First-principles data

low-density amorphous structure of InGaZnO₄ at 5.24 grams per cubic centimetre, In atom (neighbours O at 2.03, 2.09, 2.16, 2.20 and 2.29 Å; nearest metal Ga at 2.95 Å), quenched sample no. 7, free of defects by r2SCAN ΔSCF (remark: not checked against measurements; a learned potential made the glass) => ΔBE(In 3d) relative to the In mean in the defect-free film 0.03 eV